We ran r2SCAN on NiPt3Y4 (No. 6) and found that its shortest Ni–Pt distance is 2.70 Å and its shortest Y–Pt distance is 2.86 Å.
We ran r2SCAN on Fe5Pt (Cmmm) and found that its nearest-neighbour Fe–Fe distance is 2.48 Å and its shortest Fe–Pt distance is 2.55 Å.
When Bi4Te3S3 (R3m) is calculated with r2SCAN+rVV10, the shortest Bi–S distance is 2.77 Å and the shortest Bi–Te distance is 3.01 Å.
When Pd3SnSr3 (No. 63) is calculated with r2SCAN, the shortest Pd–Sn distance is 2.73 Å, the nearest-neighbour Pd–Pd distance is 2.75 Å and the shortest Sr–Pd distance is 3.16 Å.
When Ge2Sr5Te2 (No. 64) is calculated with r2SCAN+rVV10, the nearest-neighbour Ge–Ge distance is 2.74 Å, the shortest Sr–Ge distance is 3.25 Å and the shortest Sr–Te distance is 3.36 Å.
When MgOZr3 (No. 221) is calculated with r2SCAN, the shortest Zr–O distance is 2.25 Å and the shortest Mg–Zr distance is 3.19 Å.
We ran r2SCAN on Ir3La2P4Zn (No. 115) and found that its shortest Ir–P distance is 2.37 Å, its shortest Zn–P distance is 2.51 Å and its shortest La–P distance is 3.15 Å.
We ran r2SCAN+U on CaMn3O12Sr3Ti (No. 28) and found that its shortest Mn–O distance is 1.87 Å, its shortest Ti–O distance is 1.92 Å, its shortest Ca–O distance is 2.47 Å and its shortest Sr–O distance is 2.55 Å.
When CsN2P (No. 15) is calculated with r2SCAN, the shortest P–N distance is 1.66 Å and the shortest Cs–N distance is 3.29 Å.
When Y4Te3S (Cmmm) is calculated with r2SCAN+rVV10, the shortest Y–S distance is 2.70 Å and the shortest Y–Te distance is 3.01 Å.
We ran r2SCAN on Na2FeNiAs2 (P-4m2) and found that its shortest Fe–As distance is 2.40 Å, its shortest Ni–As distance is 2.40 Å and its shortest Na–As distance is 3.01 Å.
When BiRaRb (No. 194) is calculated with r2SCAN+rVV10, the shortest Ra–Bi distance is 3.63 Å and the nearest-neighbour Rb–Rb distance is 3.86 Å.
When K2Na2S8Sn3 (No. 15) is calculated with r2SCAN+rVV10, the shortest Sn–S distance is 2.35 Å, the shortest Na–S distance is 2.76 Å and the shortest K–S distance is 3.14 Å.
When K2LiCaBr5 (Cmc21) is calculated with r2SCAN+rVV10, the shortest Li–Br distance is 2.42 Å, the shortest Ca–Br distance is 2.83 Å and the shortest K–Br distance is 3.21 Å.
When NiRhSr2Zn6 (No. 225) is calculated with r2SCAN, the shortest Ni–Zn distance is 2.29 Å, the shortest Rh–Zn distance is 2.41 Å and the shortest Sr–Zn distance is 3.33 Å.
We ran r2SCAN on NiPd2 (No. 71) and found that its shortest Ni–Pd distance is 2.63 Å.
We ran r2SCAN on AlNi4Pt (No. 12) and found that its nearest-neighbour Ni–Ni distance is 2.48 Å, its shortest Ni–Al distance is 2.51 Å and its shortest Pt–Al distance is 2.54 Å.
When Au3Sn2Yb2 (No. 166) is calculated with r2SCAN, the shortest Au–Sn distance is 2.78 Å and the shortest Yb–Au distance is 2.98 Å.
We ran r2SCAN on GeV6W5 (No. 71) and found that its shortest V–W distance is 2.62 Å and its shortest V–Ge distance is 2.67 Å.
When CdCu4Er (No. 216) is calculated with r2SCAN, the nearest-neighbour Cu–Cu distance is 2.50 Å, the shortest Cu–Cd distance is 2.95 Å and the shortest Er–Cu distance is 2.95 Å.
We ran r2SCAN+rVV10 on BaRb2SnTe4 (No. 121) and found that its shortest Sn–Te distance is 2.80 Å, its shortest Ba–Te distance is 3.41 Å and its shortest Rb–Te distance is 3.55 Å.
We ran r2SCAN on LaMn10Si2 (No. 5) and found that its nearest-neighbour Mn–Mn distance is 2.48 Å, its shortest Mn–Si distance is 2.49 Å and its shortest La–Mn distance is 3.05 Å.
When CdPSbSr2 (No. 36) is calculated with r2SCAN+rVV10, the shortest Cd–P distance is 2.66 Å, the shortest Cd–Sb distance is 2.96 Å and the shortest Sr–P distance is 2.98 Å.
We ran r2SCAN on HPRuSr (No. 129) and found that its shortest Ru–P distance is 2.32 Å and its shortest Sr–H distance is 2.44 Å.
We ran r2SCAN on CsF5Pb (No. 74) and found that its shortest Pb–F distance is 2.03 Å and its shortest Cs–F distance is 3.01 Å.
We ran r2SCAN+U+rVV10 on Fe2CrCl8 (Cm) and found that its shortest Fe–Cl distance is 2.14 Å and its shortest Cr–Cl distance is 2.31 Å.
When La2Pd5Zn (No. 107) is calculated with r2SCAN, the shortest Pd–Zn distance is 2.49 Å and the shortest La–Pd distance is 3.00 Å.
When Au2LaPd (No. 59) is calculated with r2SCAN, the nearest-neighbour Au–Au distance is 2.82 Å and the shortest La–Pd distance is 2.85 Å.
We ran r2SCAN on NiScZnZr (No. 216) and found that its shortest Sc–Zn distance is 2.82 Å and its shortest Zr–Ni distance is 2.82 Å.
When CaIn2Sc2 (No. 127) is calculated with r2SCAN, the nearest-neighbour Sc–Sc distance is 2.99 Å, the shortest Sc–In distance is 3.01 Å and the nearest-neighbour Ca–Ca distance is 3.23 Å.
When Ga10Si2O19 (Cmc21) is calculated with r2SCAN, the shortest Si–O distance is 1.61 Å and the shortest Ga–O distance is 1.79 Å.
When Ca2GaSr (No. 63) is calculated with r2SCAN, the shortest Ca–Ga distance is 3.07 Å and the shortest Sr–Ga distance is 3.30 Å.